tetragonal La₂SbN (P4/nmm, no. 129) by HSE06 → calculated least direct gap 0.13 eV
Ca2PBr (R-3m), (0001) surface by r2SCAN+rVV10 → surface energy 0.51 J/m2
tetragonal Sc₂Zn₃ (I4/mmm, no. 139) by r2SCAN → density 5.41 g/cm³, energy above competing phases 102 meV/atom, cohesive energy 2.80 eV/atom, states at Fermi level 0.39 per eV per atom
monoclinic Li₄Al₃Cr₃Sb₂O₁₆ (Cm, no. 8) by r2SCAN+U, with HSE06's ε∞ → largest coupling of a longitudinal thickness vibration 0.4 %, largest longitudinal piezoelectric voltage coefficient 17.5 mV m/N, largest harvesting figure e31,f²/ε 1.5 GPa, largest coupling of a shear thickness vibration 1.0 %